crystal	case	functional	remark	E$_{vac}$ − E$_{CBM}$ [eV]
BiSbTe3	sheet, +4.5% biaxial strain in its plane	DFT (PBE)	-	5.02
MoWO$_{6}$	freestanding sheet	r2SCAN meta-GGA	doubtful	7.95
tungsten(IV) telluride	freestanding sheet	optB88-vdW	-	3.27
ZnSnS$_{2}$	freestanding sheet	r2SCAN meta-GGA	doubtful	4.71
Bi4SSe5	sheet	DFT (PBE)	doubtful	4.96
GeSSe	sheet, on the lattice of SnSSe	DFT (PBE)	-	6.05
W$_{3}$MoSe$_{6}$Te$_{2}$	freestanding sheet, +2% in-plane uniaxial strain perpendicular to the shortest lattice vector	r2SCAN meta-GGA	doubtful	3.49
W$_{2}$S$_{3}$Se	freestanding sheet, uniaxial Δa/a$_{0}$ = +3% at fixed transverse dimensions, with a the shortest lattice vector	DFT (PBE)	doubtful	3.63
GST-124	freestanding sheet, +0.5% in-plane uniaxial strain perpendicular to the shortest lattice vector	DFT (PBEsol)	doubtful	4.21
PtZrS$_{2}$Se$_{2}$	freestanding sheet, biaxial in-plane strain ε = -0.75%	DFT-LDA	doubtful	5.11
Ga$_{6}$Te$_{3}$Se$_{2}$S	freestanding sheet	r2SCAN meta-GGA	doubtful	3.97
diantimony tritelluride	freestanding sheet, biaxial in-plane strain ε = +3%	r2SCAN meta-GGA	-	4.62